Computed values

According to optB88-vdW//rev-vdW-DF2, the reaction MoCp2Cl2* → Mo(cyclo[CCHCHCHCH])CpCl2* + H* on Mo(110) precovered with 5.7 CH3 per nm² (1.75 nm² cell) (remark: the same calculation in rev-vdW-DF2 missed its lab check on clean surfaces' barriers; any barrier to entering the layer is left out) has a transition-state level on the energy profile, with the gas-phase reactant as zero of -0.91 eV.
According to RPBE//rev-vdW-DF2, the reaction HCOOH* → HCOO* + H* on Ru(10-15) precovered with 1.2 chd per nm² (1.69 nm² cell, chd: 1,3-cyclohexadiene) (remark: any barrier to entering the layer is left out) has a transition-state level on the energy profile, with the gas-phase reactant as zero of -0.16 eV.